DFT results

CaPbCu4O6 [P21/m] (2/2 SL) was studied in PBEsol, where its Voigt–Reuss–Hill shear modulus equals 23.30 GPa, its Young's modulus E in the Hill approximation equals 62.75 GPa, its VRH Poisson's ratio equals 0.347, its longitudinal sound speed in the polycrystalline material equals 3.954 km/s, its vt (polycrystal) equals 1.916 km/s and its Debye temperature (elastic) equals 272.4 K. Within EAM (force field), CoPtNi [P-6m2] is found to have a Voigt–Reuss–Hill shear modulus of 69.63 GPa, a Young's modulus E in the Hill approximation of 190.2 GPa, an elastic stiffness c11 of 365.6 GPa, an elastic stiffness c12 of 200.1 GPa, an elastic stiffness c13 of 154.3 GPa and an elastic stiffness c33 of 378.4 GPa. Within PBEsol, K2Na2PoTe [P4mm] (1 + 1 superlattice) is found to have a Voigt–Reuss–Hill shear modulus of 9.43 GPa, a Young's modulus E in the Hill approximation of 23.89 GPa, a Γ-point frequency of the computational cell's topmost phonon branch of 184.8 cm⁻¹, a median ħω of optical transitions of 4.310 eV, a VRH Poisson's ratio of 0.267 and a longitudinal sound speed in the polycrystalline material of 2.866 km/s. Within MACE-MPA-0 (machine-learned potential), Mg4NiPdAl2 [P-6m2] (1/1 SL) is found to have a Voigt–Reuss–Hill shear modulus of 42.25 GPa, a Young's modulus E in the Hill approximation of 106.4 GPa, a Γ-point frequency of the computational cell's topmost phonon branch of 318.2 cm⁻¹, a VRH Poisson's ratio of 0.259, a longitudinal sound speed in the polycrystalline material of 5.886 km/s and a vt (polycrystal) of 3.358 km/s. CuInSeS [Pmm2] (3/3 SL) was studied in PET-MAD-S 1.6 (machine-learned potential), where its Voigt–Reuss–Hill shear modulus equals 23.14 GPa, its Young's modulus E in the Hill approximation equals 61.94 GPa, its VRH Poisson's ratio equals 0.338, its longitudinal sound speed in the polycrystalline material equals 4.240 km/s, its vt (polycrystal) equals 2.096 km/s and its Debye temperature (elastic) equals 247.0 K. Within MACE-MPA-0 (machine-learned potential), Ga2AlBP3Sb [P3m1] (1/1 SL) is found to have a Voigt–Reuss–Hill shear modulus of 28.09 GPa, a Young's modulus E in the Hill approximation of 75.03 GPa, an elastic stiffness c11 of 97.80 GPa, an elastic stiffness c12 of 48.12 GPa, an elastic stiffness c13 of 63.67 GPa and an elastic stiffness c33 of 169.9 GPa. ordered RhAl0.5Ga0.5 [R-3m] (2/2 SL) was studied in PET-MAD-S 1.6 (machine-learned potential), where its Voigt–Reuss–Hill shear modulus equals 87.46 GPa, its Young's modulus E in the Hill approximation equals 226.1 GPa, its VRH Poisson's ratio equals 0.293, its longitudinal sound speed in the polycrystalline material equals 5.630 km/s, its vt (polycrystal) equals 3.048 km/s and its Debye temperature (elastic) equals 427.0 K. Within EAM (force field), MoWFe6 [Amm2] (1 + 1 superlattice) is found to have a Voigt–Reuss–Hill shear modulus of 91.04 GPa, a Young's modulus E in the Hill approximation of 238.3 GPa, a Γ-point frequency of the computational cell's topmost phonon branch of 308.4 cm⁻¹, a VRH Poisson's ratio of 0.309, a longitudinal sound speed in the polycrystalline material of 5.683 km/s and a vt (polycrystal) of 2.989 km/s. FeRuAl2 [P4/mmm] was studied in SevenNet-l3i5 (machine-learned potential), where its Voigt–Reuss–Hill shear modulus equals 75.96 GPa, its Young's modulus E in the Hill approximation equals 198.0 GPa, its Γ-point frequency of the computational cell's topmost phonon branch equals 344.8 cm⁻¹, its VRH Poisson's ratio equals 0.303, its longitudinal sound speed in the polycrystalline material equals 6.330 km/s and its vt (polycrystal) equals 3.363 km/s. Within PET-OMat-S (machine-learned potential), CrWNi6 [P4/mmm] (1/1 SL) is found to have a Voigt–Reuss–Hill shear modulus of 87.88 GPa, a Young's modulus E in the Hill approximation of 231.3 GPa, an elastic stiffness c11 of 361.2 GPa, an elastic stiffness c12 of 107.8 GPa, an elastic stiffness c13 of 170.2 GPa and an elastic stiffness c33 of 267.1 GPa. Within MACE-MPA-0 (machine-learned potential), MoCr5AlGa [Pmm2] (1 + 1 superlattice) is found to have a Voigt–Reuss–Hill shear modulus of 104.3 GPa, a Young's modulus E in the Hill approximation of 262.3 GPa, a Γ-point frequency of the computational cell's topmost phonon branch of 363.7 cm⁻¹, a VRH Poisson's ratio of 0.257, a longitudinal sound speed in the polycrystalline material of 6.599 km/s and a vt (polycrystal) of 3.772 km/s. LaYMnRh2 [Pmmm] (1/1 SL) was studied in PET-OMat-S (machine-learned potential), where its Voigt–Reuss–Hill shear modulus equals 20.94 GPa, its Young's modulus E in the Hill approximation equals 57.85 GPa, its VRH Poisson's ratio equals 0.382, its longitudinal sound speed in the polycrystalline material equals 3.786 km/s, its vt (polycrystal) equals 1.656 km/s and its Debye temperature (elastic) equals 201.0 K.